{"formula": "interstitial H near the interface of amorphous Al2O3 on amorphous InGaZnO4", "case": "0.1 Å into the amorphous Al2O3 from interface 2, bonded to 1 O at charge +1, bonded to 1 Ga at charge -1", "xc": "HSE06", "remark": "one site in one model; one charge is only metastable; the H stays a proton, with its electrons on the stack's own atoms; its depth differs with its charge; this method missed its lab check; includes rebonding", "E − EV of amorphous InGaZnO4 for the vertical 0 → +1 transition [eV]": 1.90, "energy gained by relaxing the defect in charge state +1 from the geometry of charge state 0 [eV]": 3.35, "mass-weighted displacement ΔQ between charge states +1 and 0 [amu^½ Å]": 13.2}
{"formula": "vacant O site near the boundary between non-crystalline SiO2 and non-crystalline InGaZnO4 (model 2)", "case": "2.9 Å deep in the a-SiO2 layer measured from interface 1, bonded to 2 Si", "xc": "HSE06", "remark": "one site in one model; a metastable level; the defect moves or rebonds away from this site; includes a wider rearrangement of the stack; not converged with the cell's size; this method missed its lab check; includes rebonding", "E − EV of amorphous InGaZnO4 for the vertical +1 → +2 transition [eV]": 0.54, "mass-weighted displacement ΔQ between charge states +2 and +1 [amu^½ Å]": 7.8}